| crystal | system | method | remark | oxygen-17 quadrupolar coupling C_Q [MHz] | EFG asymmetry parameter η |
|---|---|---|---|---|---|
| amorphous InGaZnO4 | O atom (bonded to 1 In, 1 Ga and 1 Zn; 2.82 Å from the defect) at interstitial H (charge -1; as a hydroxyl; nearest metals Zn at 2.4 Å, Ga at 2.5 Å, Ga at 2.5 Å, In at 2.7 Å and Zn at 3.2 Å) | r2SCAN meta-GGA | such values missed their lab check; a learned potential made the glass; metals trap two of the electrons, and in HSE06 such forms are almost never as stable as charge +1; includes a lasting rearrangement of the glass | 5.16 | 0.21 |